{"compound": "NH2- and NH-covered beta-phase Si3N4(0001) (6.0 and 6.0 per nm², respectively)", "system": "surface N atom (bonded to H and Si, and to Si of the adsorbate; donating an H bond to N; level with the adsorbate-free surface's top heavy atom) beside the adsorbed product of the step N-SiH2Cl* + N2H4 → N-SiH2(NHNH2)* + HCl (earlier: SiH2Cl2 binds at N-H and loses Cl as HCl), adsorbed at a surface density of 0.67 × 10¹⁴ per cm²", "method": "PBEsol ΔSCF on r²SCAN+rVV10 geometries", "remark": "its lab check passed, but had no case like this; the product may have lower forms", "N 1s binding energy (referenced to the vacuum level of the adsorbate-free surface, calibrated to one measured line) [eV]": 401.56, "N 1s BE shift from the substrate signal [eV]": 1.01}
{"compound": "clean (100) surface of TiN", "system": "surface N atom (bonded to 5 Ti, and to Si of the adsorbate; 0.3 Å above the adsorbate-free surface's top heavy atom) beside intact adsorbed Si(OEt)4, adsorbed at a surface density of 0.86 × 10¹⁴ per cm²", "method": "PBEsol ΔSCF on r²SCAN+rVV10 geometries", "remark": "its lab check passed, but had no case like this; the hole is probably overscreened in this small cell", "N 1s BE (vs. EF, one-point calibration to experiment) [eV]": 397.40, "N 1s BE shift from the substrate signal [eV]": -0.03}
{"compound": "bare NiSi(010), in the setting Pnma, whose b is the shortest axis", "system": "N atom (bonded to C and W) of intact adsorbed W(NtBu)2(NMe2)2, coverage 0.44 per nm²", "method": "RPBE ΔSCF on r²SCAN+rVV10 geometries", "remark": "its lab check passed, but had no case like this; the thin slab distorts; the surface is metastable, as it has a lower form; partly dissociated, with a bond stretched by over 18%", "N 1s BE (vs. EF, one-point calibration to experiment) [eV]": 397.36}
{"compound": "hydroxylated h-La2O3(0001) with 10.0 OH nm⁻²", "system": "N atom (in C6H19N3OTa; bonded to 2 C and Ta) of the adsorbed product of the step O-Ta(NMe2)4* + H2O → O-Ta(NMe2)3(OH)* + HNMe2 (earlier: Ta(NMe2)5 binds at O-H and loses NMe2 as HNMe2), adsorbed at a surface density of 0.83 × 10¹⁴ per cm²", "method": "HSE06 ΔSCF on r²SCAN+rVV10 geometries", "remark": "its lab check passed, but had no case like this; one of several forms of this termination; the surface is metastable, as it has a lower form; the product may have lower forms; a little less sure, as it converged slowly", "N 1s binding energy (referenced to the vacuum level of the adsorbate-free surface, calibrated to one measured line) [eV]": 400.91}
{"compound": "hydroxylated wz-ZnO(0001) (5.6 μ-OH nm⁻²)", "system": "N atom (bonded to 2 C, and to Zn of the surface) of intact adsorbed pyridine, adsorbed at a surface density of 0.92 × 10¹⁴ per cm²", "method": "PBEsol ΔSCF on r²SCAN+rVV10 geometries", "remark": "the slab has an unscreened polarization field; the slab's own field lowers the top's lines by roughly 0.2 eV against the substrate's; a bond of the surface opens; less sure, as electrons probably drifted into a level that the hole pulls down", "N 1s binding energy (referenced to the vacuum level of the adsorbate-free surface, calibrated to one measured line) [eV]": 403.64}
{"compound": "bare (001) surface of monoclinic HfO2", "system": "N atom (bonded to 2 C and Hf) of intact adsorbed HfCp(NMe2)3, adsorbed at a surface density of 0.95 × 10¹⁴ per cm²", "method": "PBEsol ΔSCF on r²SCAN+rVV10 geometries", "remark": "its lab check passed, but had no case like this; the surface is metastable, as it has a lower form; partly dissociated, with a bond stretched by over 18%; a bond of the surface opens", "N 1s binding energy (referenced to the vacuum level of the adsorbate-free surface, calibrated to one measured line) [eV]": 402.84}
{"compound": "hydroxyl-covered α-Al2O3(0001) bearing 5.1 bridging and 5.1 terminal OH per nm²", "system": "N atom (in NH4, which has no bond to the surface; bonded to 4 H; donating 5 H bonds to O) of reacted NH3 (turned into NH4 (with H from the slab, with no bond to the surface)), adsorbed at a surface density of 0.73 × 10¹⁴ per cm²", "method": "r²SCAN ΔSCF on r²SCAN+rVV10 geometries", "remark": "other products may be lower", "N 1s binding energy (referenced to the vacuum level of the adsorbate-free surface, calibrated to one measured line) [eV]": 407.03}
{"compound": "hydroxylated m-ZrO2(-111) slab with 4.5 bridge-bonded OH per nm² of surface", "system": "N atom (in C6H18N3Ti; bonded to 2 C and Ti, and to Zr of the surface; one of 2 alike) of the adsorbed product of the step O-H* + Ti(NMe2)4 → O-Ti(NMe2)3* + HNMe2, adsorbed at a surface density of 0.75 × 10¹⁴ per cm²", "method": "HSE06 ΔSCF on r²SCAN+rVV10 geometries", "remark": "its lab check passed, but had no case like this; the product may have lower forms", "N 1s binding energy (referenced to the vacuum level of the adsorbate-free surface, calibrated to one measured line) [eV]": 402.64}
{"compound": "Si(100)-(2×1), with one F on each dimer atom", "system": "N atom (in C8H24N4Ta; bonded to 2 C and Ta; N-C 1.44 to 1.45 Å, N-Ta 2.04 Å; one of 2 alike) of reacted Ta(NMe2)5 (split into C8H24FN4Ta (with F from the slab, with no bond to the surface) and C2H6N (on Si)), coverage 0.85 per nm²", "method": "PBEsol ΔSCF on r²SCAN+rVV10 geometries", "remark": "its lab check passed, but had no case like this; other products may be lower", "N 1s binding energy (referenced to the vacuum level of the adsorbate-free surface, calibrated to one measured line) [eV]": 403.28}
{"compound": "bare θ-TaN(0001), ending in Ta", "system": "N atom (in C4H12NSi; bonded to 2 C and Si, and to Ta of the surface) of reacted SiMe3(NMe2) (split into C4H12NSi (on Ta), CH2 (on Ta) and H (on Ta)), adsorbed at a surface density of 1.12 × 10¹⁴ per cm²", "method": "PBEsol ΔSCF on r²SCAN+rVV10 geometries", "remark": "its lab check passed, but had no case like this; the surface is metastable, as it has a lower form; other products may be lower", "N 1s BE (vs. EF, one-point calibration to experiment) [eV]": 399.19, "N 1s BE shift from the substrate signal [eV]": 0.97}
{"compound": "clean Ru(0001)", "system": "N atom (bonded to C and Mo, and to Ru of the surface) of intact adsorbed Mo(NtBu)2(NMe2)2, adsorbed at a surface density of 0.63 × 10¹⁴ per cm²", "method": "PBEsol ΔSCF on r²SCAN+rVV10 geometries", "remark": "its lab check passed, but had no case like this; partly dissociated, with a bond stretched by over 18%", "N 1s BE (vs. EF, one-point calibration to experiment) [eV]": 397.30}
{"compound": "α-cristobalite SiO2(101) with OSiMe3 and OH coverages of 2.4 and 2.4 nm⁻²", "system": "N atom (in a molecule with no bond to the surface; bonded to 2 C and Hf; one of 4 alike) of intact adsorbed Hf(NEtMe)4, adsorbed at a surface density of 0.61 × 10¹⁴ per cm²", "method": "r²SCAN ΔSCF on r²SCAN+rVV10 geometries", "remark": "its lab check passed, but had no case like this; one of several forms of this termination", "N 1s binding energy (referenced to the vacuum level of the adsorbate-free surface, calibrated to one measured line) [eV]": 402.11}
{"compound": "clean Ta(110)", "system": "N atom (in C2H5N; bonded to 2 C, and to 3 Ta of the surface) of reacted SiMe2(NMe2)2 (split into C4H12NSi (on Ta), C2H5N (on Ta) and H (on Ta)), adsorbed at a surface density of 0.81 × 10¹⁴ per cm²", "method": "PBEsol ΔSCF on r²SCAN+rVV10 geometries", "remark": "its lab check passed, but had no case like this; other products may be lower", "N 1s BE (vs. EF, one-point calibration to experiment) [eV]": 398.80}